| crystal | symmetry | system | method | remark | result |
|---|---|---|---|---|---|
| amorphous Al2O3 | - | reaction Al-O + CH3OH → Al-OCH3 + H-O of one molecule with one Al-O bond, at one 1.73 Å bond picked for a low transition state, with the attacked Al bonded to 4 O, and the leaving O to 3 Al at angles of 127° and 134° to the bond | transition-state theory on r2SCAN+rVV10 | not checked against measurements; a learned potential made the glass; other bonds change too; the search is unsure in glasses with a metal; the attacked bond doesn't fully break; includes a lasting rearrangement of the glass; no tunnelling or back reaction | log10 per-bond rate (s⁻¹, equilibrated with 1 bar of gas, 400 °C) -6.0; log10 per-bond rate (s⁻¹, equilibrated with 1 bar of gas, 900 °C) -2.0 |
| amorphous 1:1:4 indium-gallium-zinc oxide | - | Zn atom (neighbours O at 1.97, 1.98 and 2.02 Å; H at 1.63 Å; nearest metal Zn at 2.63 Å; 1.63 Å from the defect) at an O vacancy holding two H (charge 0; as two H on metals; the missing O was bonded to 1 In and 3 Zn; nearest metals Zn at 1.9 Å, Zn at 2.1 Å, Zn at 2.3 Å, In at 2.6 Å and Zn at 3.1 Å) | DFT-r2SCAN | such values missed their lab check; a learned potential made the glass | C_Q (e²qQ/h) of ⁶⁷Zn 20.2 MHz; asymmetry parameter of the nuclear quadrupole interaction 0.11 |
| the aqueous cleavage of the Ge-H bond of GeH(GeH3)2-H (a cluster model of germanium) by F⁻ | - | 2 further explicit waters, etchant at 1 mol/L, direct path with no adduct | ωB97M-V/C-PCM//B3LYP-D4 | this method missed its lab check; ωB97M-V's barriers for Ge and SiGe are far above those from measured etch rates | ΔG‡(25 °C, largest rise from reactants or any earlier minimum) 169.6 kJ/mol; common logarithm of the transition-state theory (TST) rate per bond per second in 1 molar etchant at 25 °C -16.9 |
| the gas-phase ion-pair formation e⁻ + MoCpMe → MoMe⁺ + Cp⁻ + e⁻ | - | - | ωB97M-V//ωB97X-D3(BJ) | not checked against measurements | thermochemical threshold E_th(0 K) 8.71 eV |
| a free-standing (210) film of 11 cation layers cut from rock salt (Fm-3m) MgO | - | bare | r2SCAN+rVV10 | not checked against measurements; the k-mesh can miss a band edge | E_vac − E_VBM averaged over both surfaces 5.59 eV; χ (mean of both faces) 1.79 eV; calculated band gap E_g (counting any surface states) 3.81 eV |
| gas-phase dissociative electron attachment e⁻ + SiMe2(OEt)2 → SiMe(OEt)2⁻ + CH3 | - | - | PBE0-D3(BJ)//ωB97X-D3(BJ) | not checked against measurements | thermochemical threshold E_th(0 K) 2.87 eV |
| aluminium nitride | #186 | ordered substitutional alloy with P occupying 1/8 of the N sites, wurtzite structure, neutral Al8N7P cell of symmetry P3m1, in shear on (10-10) along [-12-10], other stresses relaxed | DFT-r2SCAN | - | E_strain at shear strain γ = 21% 139.5 meV/atom |
| gaseous RuCp(CO)2 | - | name: dicarbonyl(cyclopentadienyl)ruthenium | ωB97M-V//ωB97X-D3(BJ) | not checked against measurements | vertical IE 7.17 eV; first adiabatic ionization energy 6.78 eV; vertical EA 1.27 eV; electron affinity (adiabatic) 1.72 eV; vertical electron detachment energy of the anion 2.22 eV |
| isolated neutral Co–Ta atom pair | - | lowest electronic state found, relative to the separate atoms | scalar-relativistic r2SCAN | not checked against measurements | interaction energy ΔE_int at 0.7 Å 687.6 eV; interaction energy ΔE_int at 0.8 Å 378.3 eV; interaction energy ΔE_int at 0.9 Å 214.5 eV |
| threefold-coordinated Si atom with one dangling bond and three Si neighbours, near the interface between Al2O3 and Si(001) | - | 0.5 Å into the Si from interface 2, the lower (001) face of Si against Al2O3, total charge 0, reaction: Si• + H2O → Si-OH + H | r2SCAN+rVV10 | one path at one site in one model; the released atom ends up bonded, not free; the start was held apart, and is no minimum; the path dips below its start; not checked against measurements | barrier for the forward reaction 0.82 eV |
| an interstitial N2 molecule in amorphous InGaZnO4 of low density (5.53 g/cm³) | - | at a site beside a void where it rests at charge 0 as an N2 molecule, with N bonded to no metal, and N bonded to no metal, Fermi level at the conduction band minimum, against N2 gas | DFT-HSE06 | a learned potential made the glass; not checked against measurements; without dispersion; one site in one model | ΔE_f (charge 0) 0.81 eV |
| bare W(110) surface | - | isopropoxodimethylaluminium adsorbed on a full inhibitor layer of bis(dimethylamino)dimethylsilane (bound by SiMe2(NMe2)2 → SiC4H12N* + C2H6N*; 1.3 per nm²), less one molecule per cell,, 1.48 nm² cell, gas at 10 Pa | transition-state theory on r2SCAN+rVV10 | not checked against measurements; with estimated vibrations | lg θ_eq for molecular adsorption at 250 °C, with no reactions considered 0.0 |
| amorphous In-Ga-O with In:Ga = 1:1 | - | hydroxyl's O at interstitial H (charge +1) | r2SCAN with a full core hole | such values missed their lab check; a learned potential made the glass; some sites include a lasting rearrangement of the glass | O K-edge absorption centroid shift relative to the same atom without the defect, averaged over 16 sites 1.04 eV; shift in the centre of gravity of the O K-edge absorption with respect to the same atom in the absence of the defect, minimum across 16 sites 0.68 eV; O K-edge absorption centroid shift relative to the same atom without the defect, maximum over 16 sites 1.36 eV; SD (1σ) of the shift in O K-edge XANES centroid energy over 16 sites 0.21 eV; shift of the centroid of the O K-edge absorption (relative to the same atom without the defect, mean over the 3 sites where it's bonded to 2 In) 1.00 eV; mean O K-edge XAS centroid shift for the 5 sites bonded to 2 In and 1 Ga, relative to the same atom in the defect-free structure 1.06 eV |
| amorphous phosphosilicate with a 1:8 phosphorus-to-silicon atom ratio (represented by Si32P4O74) | - | one triplet O2 molecule, at one cell's lowest site, centred 3.21 Å from the nearest atom of the undisturbed glass, closest contact O to O 3.22 Å | r2SCAN on r2SCAN+rVV10 geometries | not checked against measurements; the glass is a bond-switching model; the search can miss sites where the gas takes an electron or reacts | binding energy of the dissolved species in the host (free gas as zero, negative if bound) -0.13 eV |
| ordered Hf0.5Zr0.5O2 | #7 | Mn atom occupying a Hf lattice site, net spin 3 μB at charge 0 and 4 μB at charge -1 | DD-r2SCAN | such values missed their lab check | vertical luminescence energy for conduction-band electron capture, initial defect charge 0 2.63 eV; vertical optical transition energy for electron ionization at q = -1 5.56 eV |
| hexagonal germanium(IV) oxide | - | F interstitial defect | DFT-r2SCAN | the guest may have taken a host atom's site; this charge state isn't settled | d_NN(F–Ge) at q = +3 1.88 Å |
| gaseous GeH3(SH)⁻ | - | doublet, anion of: (sulfanyl)germane | ωB97X-D3(BJ) | the ion is at best metastable | largest ∠H–Ge–S 154 deg |
| H-passivated 4H-SiC(11-20) | - | reaction H(g) + H* → H2(g) (abstraction by a radical) at a surface Si atom, 1.07 nm² cell | HSE06-D3(BJ)//r2SCAN+rVV10 | not checked against measurements | ΔE_rxn from the separated reactants to the separated products -0.59 eV; reaction energy from separated reactants to adsorbed products, before desorption -0.67 eV; ΔE_des of the gaseous product 0.08 eV |
| Mo(C6H6) on the (110) surface of molybdenum precovered with 8.0 oxygen atoms per nm² | - | 1.12 nm² cell | optB88-vdW//rev-vdW-DF2 | the same calculation in rev-vdW-DF2 missed its lab check on clean surfaces; it binds differently on the clean surface | adsorption energy penalty vs. the clean surface (positive = weaker binding) 0.66 eV |
| Si0.5Ge0.5(100)-(2×1), with one H on each dimer atom | - | etch step (*Si)2(*SiH)GeF + HF(g) + H2O(g) → (*Si)(*SiH)GeF2 + *SiH + H2O(g) (HF breaking the Ge-Si back bond, with H2O as the proton's relay), at a site where one Ge atom starts bonded to F at 1.76, Si at 2.40, Si at 2.41, Si at 2.45 Å, 1.22 nm² cell | HSE06-D3(BJ)//r2SCAN+rVV10 | r2SCAN+rVV10 missed its lab check on barriers; one random arrangement of the alloy; other bonds change too | activation energy from the adsorbed state 1.97 eV; TS energy relative to separated reactants 1.03 eV; energy barrier of the back reaction from the adsorbed products 1.27 eV |
| transition state of the gas-phase reaction Hf(CH3O)3Cp + SiH(NH2)3 → HfH(CH3O)3 + Si(NH2)3(cyclo[CHCHCHCHCH]) | - | singlet path; second reactant: a molecular model of a hydride on nitride; surface modeled: silicon nitride | ωB97X-D3(BJ) | another of the model's groups binds in the highest saddle, which may lie too low | unsigned imaginary frequency ν_i 54 cm-1; Hf···Si separation in the additional bonding contact between the reactants 2.98 Å; Mayer bond index of the additional Hf–Si bond joining the two reactants 0.28; Hf···N separation in the additional bonding contact between the reactants 2.33 Å; Mayer bond index of the additional Hf–N bond joining the two reactants 0.42; q_Hirshfeld (first reactant fragment) -0.04 e |
| CH3CHCHC on Co(0001) | - | - | rev-vdW-DF2 | this method missed its lab check | ΔE_f [CH4(g)/H2(g) reference] 3.51 eV |
| isolated neutral Fe–Kr atom pair | - | lowest electronic state found, spin-unrestricted | scalar-relativistic r2SCAN | - | net number of unpaired spins at a separation of 0.25 Å 0.00; net number of unpaired spins at a separation of 0.3 Å 0.00; net number of unpaired spins at a separation of 0.35 Å 2; net number of unpaired spins at a separation of 0.4 Å 4; net number of unpaired spins at a separation of 0.45 Å 4; net number of unpaired spins at a separation of 0.5 Å 0.00 |
| amorphous In-Ga-Zn oxide (In:Ga:Zn = 2:2:1) | - | H atom (of a hydroxyl; nearest O at 0.988 and 1.91 Å; its O has Ga at 1.99 Å (which has 4 O), In at 2.24 Å (6 O), In at 2.25 Å (6 O)) at interstitial H (charge +1; as a hydroxyl; nearest metals In at 2.6 Å, Ga at 2.6 Å, In at 2.7 Å, Ga at 2.7 Å and Ga at 3.0 Å) | DFT-r2SCAN | such values missed their lab check, which had only other elements; a learned potential made the glass | C_Q (e²qQ/h) of ²H 0.231 MHz; asymmetry parameter of the nuclear quadrupole interaction 0.05 |
| copper interstitial in amorphous Ge2As3Se5 | - | charge +1, Fermi level at mid-gap, mean over cells' lowest sites | DD-PBE0 on r2SCAN geometries | not checked against measurements; a learned potential made the glass; the guest binds to a flaw of the glass in some cells | solution energy relative to a free Cu atom -3.20 eV |
| the transition state of the gas-phase ligand exchange RuCl4 + BH3 → RuHCl3 + BH2Cl | - | singlet path, step 2 of 2 | ωB97X-D3(BJ) | - | separation of the boron and chlorine atoms between which the reaction forms a bond 1.77 Å; Mayer bond order of the B–Cl bond formed in the reaction 1.19 |
| α-cristobalite SiO2(101) at a single-silanol coverage of 4.9 groups/nm² | - | etch step (*O)3SiF + MeOH(g) → (*O)2SiF(OCH3) + *OH (MeOH breaking the Si-O back bond), 1.63 nm² cell | rev-vdW-DF2//r2SCAN+rVV10 | r2SCAN+rVV10 missed its lab check on barriers; a higher saddle may lie on the way | activation energy from the adsorbed state 1.52 eV; barrier height relative to the separated reactants 0.80 eV; backward barrier 0.33 eV |
| β-trisilicon tetranitride | - | As atom occupying a Si lattice site, net spin 1 μB at charge 0 and 0 μB at charge -1, in a metastable form at charge 0 | DFT-HSE06 | it has rearranged away from the named sites; one charge is never the lowest (negative U) | generalised configuration coordinate offset ΔQ between the 0 and -1 charge states 1.06 amu^½ Å; ΔR_max between charge states 0 and -1 0.11 Å |
| reactant complex (RC) of the oxidative addition MoBr4(g) + SiH4(g) → MoH(SiH3)Br4(g) | - | triplet | ωB97M-V//ωB97X-D3(BJ) | not checked against measurements | ΔH(298 K) relative to separated reactants -5.8 kJ/mol |
| the gas-phase protolysis RhCl(CO)2 + HCOOH → Rh(HCOO)(CO)2 + HCl | - | - | r2SCAN-D4//ωB97X-D3(BJ) | the same calculation in ωB97M-V missed its lab check on transition metals' reaction enthalpies | heat of reaction ΔH at 298 K -35.7 kJ/mol |
| H transfer to the surface, SiHOC(CH3)(CHC(CH3)(O))* → SiOC(CH3)(CHC(CH3)(O))* + H*, on Co/Si-terminated CoSi(100) | - | - | rev-vdW-DF2 | - | r(Si···H) of the scissile bond in the transition structure 1.97 Å; ν‡ (magnitude of the imaginary frequency, fixed slab) 639 cm-1; q_ads(TS), net Bader charge -0.84 e; zero-point vibrational energy correction to the forward reaction barrier -0.08 eV |
| Se-site CH substitutional in a freestanding trigonal-prismatic (2H) WSe2 monolayer | - | - | DFT-HSE06 | depends on the cell's size; not checked against measurements | formation energy when neutral (from graphite, H2 gas and solid Se) 2.27 eV |